DFT results

compound & symmetry & system & theory & remark & result \\
\hline
single Mn atom on unsupported 1H-phase MoSe$_{2}$ monolayer with a pore left by removing one Mo and its full shell of six Se & - & - & HSE06+rVV10 on r2SCAN+rVV10 geometries & not checked against measurements; the empty opening is metastable; a trap on the path costs more to leave; leaving the opening costs more & out-of-plane migration barrier through the layer from the landing site 0.22 eV \\
diamond cubic Si & Fd-3m & interstitial H next to interstitial O, charge -1, atom: Si with 4 Si at 2.32 to 2.35 Å and 1 O at 2.99 Å, 2.7 Å from the defect & r2SCAN ΔSCF & such values missed their lab check; one k-point can split like atoms by about 0.3 eV; the frozen core may make Si's shifts 10 to 20% too large & Si 2p XPS chemical shift relative to the defect-free host -0.78 eV; initial-state Si 2p binding-energy shift with respect to the pristine crystal -0.78 eV; final-state term of the Si 2p CLS (referenced to the defect-free bulk) 0.00 eV \\